First-principles data

Calculations on O interstitial in amorphous InGaZnO4 (cooling rate 270 K/ps) (at a site where it rests at charge 0 as a peroxide ion, with O bonded to In at 2.18 Å, In at 2.21 Å, and O bonded to In at 2.11 Å) with DFT-HSE06 (remark: a learned potential made the glass; not checked against measurements, and a related check on crystals missed; one site in one model) yield a transition level (0/−2) above E_v of 1.75 eV.
With transition-state theory on HSE06-D3(BJ)//r2SCAN+rVV10, we obtain for the reaction AlH3(NMe3) → AlH3* + NMe3 (AlH3(NMe3) = trihydrido(trimethylamine)aluminium) on methylated a-SiO2 slab modeling SiOCH, bearing 2.8 Si-CH3 groups and 1.4 OH groups per nm² (1.45 nm² surface unit cell, gas-phase pressure of 10 Pa) (remark: r2SCAN+rVV10 missed its lab check on sticking probabilities; one patch of a glass that a learned potential made; the saddle may be that of another motion; the slab may have a lower form; with estimated vibrations) a log10(r_net / s⁻¹) per site at 150 °C, competing reactions neglected of -1.8, a log10(r_net / s⁻¹) per site at 250 °C, competing reactions neglected of -1.4, a log10(r_net / s⁻¹) per site at 350 °C, competing reactions neglected of -1.2 and a log10(r_net / s⁻¹) per site at 450 °C, competing reactions neglected of -1.1.